When orthorhombic SnTe₃ [Cmcm] is calculated with r2SCAN+rVV10, the hyperbolic bandwidth is 0.00 eV and the average interband ε₂ between 800 and 2500 nm is 28.

We ran r²SCAN on monoclinic Cu₃Ag [C2/c] and found that its hyperbolic bandwidth is 0.00 eV and its average interband ε₂ between 800 and 2500 nm is 3.6.

We ran r²SCAN on LaNiRu [Imma] and found that its hyperbolic bandwidth is 0.00 eV and its average interband ε₂ between 800 and 2500 nm is 49.

When LaMg7Ag5 [Imm2] is calculated with r²SCAN, the hyperbolic bandwidth is 0.00 eV and the average interband ε₂ between 800 and 2500 nm is 52.